According to r2SCAN on r2SCAN+rVV10 geometries, a C atom (bonded to H and 2 C) of intact adsorbed acetylacetone (enol) on hydroxylated monoclinic HfO2(-111), with 2.3 terminal OH and 2.3 bridging OH per nm² (coverage 0.76 per nm²) (remark: at best metastable, as a reacted form is lower; a bond of the surface opens) has an atoms-in-molecules (AIM) charge on C in the ground state of 0.03 e, a Bader charge on C in the core-hole state, including the charge of the hole of -1.19 e and a Bader electrons gained by the adsorbate upon core-hole creation (overestimates the charge transfer) of 0.22.
According to r2SCAN, a pair made of a substitutional C impurity at the N site and a substitutional P impurity at the Si site in beta-silicon nitride (charge 0, on the N site with 3 Si at 1.73 to 1.74 Å, atom: C with 1 P at 1.66 Å and 2 Si at 1.77 to 1.78 Å, part of the defect) has a QTAIM atomic charge of C in the ground state of -2.60 e.
According to r2SCAN on r2SCAN+rVV10 geometries, a C atom (in C5MoO5; bonded to O and Mo; one of 5 alike) of reacted Mo(CO)6 (split into C5MoO5 (on Si) and CO (on Si)) on Si(100)-p(2×2) (clean, buckled dimers) (adsorption density 0.85 nm⁻²) (remark: other products may be lower) has an atoms-in-molecules (AIM) charge on C in the ground state of 0.88 e and a full span of initial-state C 1s XPS shifts within the set of like atoms (highest − lowest) of 0.55 eV.
According to r2SCAN on r2SCAN+rVV10 geometries, a C atom (bonded to 3 H and Si; one of 3 alike) of intact adsorbed SiHMe3 on Ru(0001), with a quarter layer of O in hcp hollows (2×2) (coverage 0.99 per nm²) (remark: at best metastable, as a reacted form is lower) has an atoms-in-molecules (AIM) charge on C in the ground state of -0.77 e, a Bader charge on C in the core-hole state, including the charge of the hole of -1.44 e and a Bader electrons gained by the adsorbate upon core-hole creation (overestimates the charge transfer) of 0.28.
At the r2SCAN on r2SCAN+rVV10 geometries level, a C atom (in C12H33HfN4; bonded to 2 H, N and C; C-N 1.48 Å, C-C 1.51 Å) of reacted Hf(NEtMe)4 (turned into C12H33HfN4 (with H from the slab, on O)) on α-quartz SiO2(0001) with 9.7 geminal silanols per nm² (coverage 0.70 per nm²) (remark: other products may be lower) shows an atoms-in-molecules (AIM) charge on C in the ground state of 0.36 e, a Bader charge on C in the core-hole state, including the charge of the hole of -0.77 e and a Bader electrons gained by the adsorbate upon core-hole creation (overestimates the charge transfer) of 0.07.
According to r2SCAN on r2SCAN+rVV10 geometries, a C atom (in C12H31N4W; bonded to 3 H and C; one of 6 alike) of reacted W(NtBu)2(NMe2)2 (turned into C12H31N4W (with H from the slab, on O)) on a-Al$_{2}$O$_{3}$ functionalized with OH at 7.2 groups/nm² (adsorption density 0.45 nm⁻²) (remark: one small patch, and a learned potential made the glass; the surface is metastable, as it has a lower form; other products may be lower) has an atoms-in-molecules (AIM) charge on C in the ground state of -0.03 e, a Bader charge on C in the core-hole state, including the charge of the hole of -1.07 e, a Bader electrons gained by the adsorbate upon core-hole creation (overestimates the charge transfer) of 0.07 and a full span of initial-state C 1s XPS shifts within the set of like atoms (highest − lowest) of 0.32 eV.
According to r2SCAN on r2SCAN+rVV10 geometries, a C atom (bonded to 2 H, C and Ga; one of 3 alike) of intact adsorbed GaEt3 on a-InGaZnO$_{4}$ functionalized with OH at 6.9 groups/nm² (adsorption density 0.86 nm⁻²) (remark: one small patch, and a learned potential made the glass; the surface is metastable, as it has a lower form) has an atoms-in-molecules (AIM) charge on C in the ground state of -0.34 e, a Bader charge on C in the core-hole state, including the charge of the hole of -1.15 e, a Bader electrons gained by the adsorbate upon core-hole creation (overestimates the charge transfer) of 0.08 and a full span of initial-state C 1s XPS shifts within the set of like atoms (highest − lowest) of 0.27 eV.
According to r2SCAN on r2SCAN+rVV10 geometries, a C atom (in C2H5N; bonded to 2 H and N, and to Ru of the surface) of reacted Ta(NMe2)5 (split into C8H24N4Ta (on Al and Ru), C2H5N (on Al and Ru) and H (on Ru)) on bare RuAl (110) substrate (adsorption density 1.00 nm⁻²) (remark: other products may be lower) has an atoms-in-molecules (AIM) charge on C in the ground state of 0.32 e, a Bader charge on C in the core-hole state, including the charge of the hole of -0.73 e and a Bader electrons gained by the adsorbate upon core-hole creation (overestimates the charge transfer) of 0.84.
According to r2SCAN on r2SCAN+rVV10 geometries, a C atom (in C6H18N3Sn; bonded to 3 H and N; one of 6 alike) of reacted Sn(NMe2)4 (split into C6H18N3Sn (on Ti) and C2H6N (on Ti)) on bare TiN (100) substrate (adsorption density 0.86 nm⁻²) (remark: other products may be lower; the hole is probably overscreened in this small cell) has a Bader charge on C in the core-hole state, including the charge of the hole of -0.84 e and a Bader electrons gained by the adsorbate upon core-hole creation (overestimates the charge transfer) of 0.48.
At the r2SCAN on r2SCAN+rVV10 geometries level, a C atom (in C4H9S; bonded to 2 H and 2 C; one of 2 alike) of reacted BuSH (split into C4H9S (on Co) and H (on Co)) on bare Co(0001) slab (adsorption density 1.19 nm⁻²) (remark: other products may be lower; the hole is probably overscreened in this small cell) shows a Bader charge on C in the core-hole state, including the charge of the hole of -1.09 e and a Bader electrons gained by the adsorbate upon core-hole creation (overestimates the charge transfer) of 0.41.
According to r2SCAN on r2SCAN+rVV10 geometries, a C atom (bonded to 3 H and C, and to Mo of the surface) of intact adsorbed acetylacetone (enol) on bare Mo(110) (coverage 0.89 per nm²) has an atoms-in-molecules (AIM) charge on C in the ground state of -0.06 e, a Bader charge on C in the core-hole state, including the charge of the hole of -1.14 e and a Bader electrons gained by the adsorbate upon core-hole creation (overestimates the charge transfer) of 0.64.
According to r2SCAN on r2SCAN+rVV10 geometries, a C atom (in C3H9Si; bonded to 3 H and Si, and to Al of the surface) of reacted SiMe3Cl (split into C3H9Si (on Al and N) and Cl (on Al)) on bare AlN (10$\bar{1}$0) substrate (adsorption density 1.08 nm⁻²) (remark: other products may be lower) has an atoms-in-molecules (AIM) charge on C in the ground state of -0.92 e, a Bader charge on C in the core-hole state, including the charge of the hole of -1.52 e and a Bader electrons gained by the adsorbate upon core-hole creation (overestimates the charge transfer) of 0.16.